Simulation summary

Crystal  Space group  System  Functional  Result
CdPbZr6  P4/mmm  1 + 1 superlattice  r2SCAN  volume 23 Å³ per atom
La2Y2GePTe2  Cmmm  3 + 3 superlattice  r2SCAN  density 5.756 g/cm³; mean distance to the nearest neighbour 3.030 Å; lattice constant a 8.719 Å; lattice constant b 12.31 Å; lattice constant c 13.14 Å; mean distance from La to its 6 nearest neighbours 3.130 Å
NaSrSb  F-43m  -  RPA@r2SCAN  energy of formation -1.0 eV per atom
NaCuMnSe2  P3m1  -  HSE06  energy of formation -0.9 eV per atom
NiMn₃  P6̄m2, #187  -  MACE-MPA-0 (machine-learned potential)  elastic constant C44 59.74 GPa; highest zone-centre vibration of the computed cell 253.8 cm⁻¹; Poisson's ratio (Hill average) 0.302; longitudinal speed of sound in a polycrystal 5.640 km/s; transverse speed of sound in a polycrystal 3.002 km/s; elastic Debye temperature 448.3 K
GaCuAgSc  F4̄3m, #216  -  PET-MAD-S 1.6 (machine-learned potential)  Poisson's ratio (Hill average) 0.354
CuSiAsS  R3m, #160  -  MACE-MPA-0 (machine-learned potential)  volume 19 Å³ per atom
CoRu₃Sc₂  R3̄m, #166  -  PBEsol  density of states within about 0.4 eV of the Fermi level 1.043 states/eV per atom; spin polarisation near the Fermi level -15.48 %; largest spin moment on one atom 0.623 μB
AlSb  P63/mmc  -  r2SCAN+D3(BJ)  density of states within about 0.4 eV of the Fermi level 0.319 states/eV per atom
SmSc2Pd3  P4/mmm  -  LDA  density of states within about 0.4 eV of the Fermi level 1.944 states/eV per atom; spin polarisation near the Fermi level 69.45 %; largest spin moment on one atom 5.612 μB
SnZnTe₂  R3̄m, #166  1/1 SL  PBEsol  volume 26 Å³ per atom
Co2ZnSi  P4/mmm  -  MS1  calculated band gap 0.0 eV